DFT results

Formula	Symmetry	Functional	Result
NpMnTlCl<sub>6</sub>	P-31c, no. 163	r2SCAN+U	E<sub>f</sub> -1.86 eV atom⁻¹
Zn<sub>4</sub>CuRh<sub>3</sub>Sr<sub>2</sub>	P-4m2, no. 115	r²SCAN	average Bader volume of Sr 18.0 Å^3; average Bader volume of Rh 23.5 Å^3; average Bader volume of Cu 16.7 Å^3; average Bader volume of Zn 15.8 Å^3
Co<sub>3</sub>Fe<sub>5</sub>	I4/mmm, no. 139	r²SCAN	unscreened plasma energy of the conduction electrons 5.73 eV; minimum principal-axis bare plasma energy ħω_p,min 5.60 eV; lowest plasmon frequency 6.97 eV; −ε′/ε″ (633 nm) 0.03; α<sub>s</sub> (opaque sample) 38 %; VLT (10 nm film) 23 %
Ni2Fe3V(PO4)6	R3	r2SCAN+U	elastic stiffness C11 251 GPa; elastic stiffness C12 117 GPa; elastic stiffness C13 91.3 GPa; elastic stiffness C33 209 GPa; elastic stiffness C44 52.1 GPa; elastic stiffness C14 -0.2 GPa
Sn<sub>4</sub>AlAu<sub>3</sub>Sr<sub>2</sub>	P-4m2, no. 115	r²SCAN	real part of the dielectric function at 633 nm 1.9; ε<sub>2</sub> at 633 nm 21
AgIn2Ga	Amm2	r²SCAN	real part of the dielectric function at 633 nm -27; ε<sub>2</sub> at 633 nm 19
Bi2Fe2O7	Fd-3m	r2SCAN+U	real part of the dielectric function at 633 nm 8.6; ε<sub>2</sub> at 633 nm 3.7
Mn<sub>3</sub>ZnCaSi<sub>5</sub>O<sub>15</sub>	P-1, no. 2	r2SCAN+U	NN Si–O separation 1.59 Å; NN Zn–O separation 1.90 Å; NN Mn–O separation 2.08 Å; NN Ca–O separation 2.28 Å